Hf2Zr2SnO10 (space group R-3m) by DFT (PBEsol) => theoretical Eg (direct) 3.164 eV
BaTiO₃ (space group Amm2, No. 38) by GW (G0W0@LDA) => theoretical Eg (direct) 4.164 eV; vs expt.: BaTiO3 (tetragonal, P4mm): smallest direct gap = 3.13 eV (single crystal, 298 K, from k^2 extrapolation, optical absorption edge)